Simulation summary

At the r2SCAN level, a Zn atom (bonded to 4 O; 2.89 Å from the defect) at an O vacancy holding one H (charge -1; as H on metal; the missing O was bonded to 1 Ga and 2 Zn; nearest metals Zn at 1.9 Å, Ga at 2.0 Å, Zn at 2.1 Å, Ga at 2.6 Å and Zn at 2.9 Å) in a-InGaZnO$_4$ (remark: not checked against measurements; a learned potential made the glass; metals trap two of the electrons, and in HSE06 such forms are almost never as stable as charge +1; includes a lasting rearrangement of the glass; without the cell's charged background, about 0.2 eV higher per unit of positive charge; with the core hole its sign may differ) shows a Zn 1s binding energy shift without final-state effects, relative to the Zn average in the defect-free film of -0.35 eV and an initial-state Zn 1s core-level binding energy shift relative to the same atom in the defect-free structure of 0.04 eV.